Calculated properties

- Ti₂AlC(0001)/NdScO₃(100) contact: r2SCAN+rVV10 with HSE06 band edges (remark: this method failed a lab check: a barrier's change between two metals on one substrate; 4f levels left out) ΦBn 1.29 eV, ΦBp 4.83 eV
- Tc(0001)/NdBO₃(011) contact: r2SCAN+rVV10 with HSE06 band edges (remark: this method failed a lab check: a barrier's change between two metals on one substrate; 4f levels left out) ΦBn 3.35 eV, ΦBp 3.07 eV